Within PBEsol, Ge3N4 in No. 159 is found to have a theoretical energy gap of 2.19 eV. Within r²SCAN, Al3As2Sb in No. 156 (+0.75% [1-100] uniaxial strain) is found to have a theoretical energy gap of 0.73 eV.